Task: estimate the HSE06 result for C at an interstitial site (Cᵢ) in cubic CdS (No. 216).
Answer: distance from the C atom to its nearest neighbour, S (charge +4) 1.71 Å, distance from the C atom to its nearest neighbour, S (charge +3) 1.75 Å, distance from the C atom to its nearest neighbour, S (charge +1) 1.59 Å and distance from the C atom to its nearest neighbour, S (charge 0) 1.66 Å

Task: estimate the HSE06 result for C at an interstitial site (Cᵢ) in 2H-MoS₂ (No. 194).
Answer: distance from the C atom to its nearest neighbour, S (charge -1) 1.64 Å and distance from the C atom to its nearest neighbour, S (charge -2) 1.66 Å